hybrid DFT (HSE06) gives an oxygen-for-fluorine substitution (next to 8 F, 1 La, 1 Na and 2 Sr) in NaSrLaF$_{6}$ (P3) (5.56% O substitution) a calculated width of the largest electronic gap close to E$_{F}$ of 4.049 eV, a calculated energy gap between occupied and unoccupied states of 3.733 eV, a net spin magnetic moment per cell of 1 μB and a max. atomic spin moment m$_{s}$ of 0.911 μB.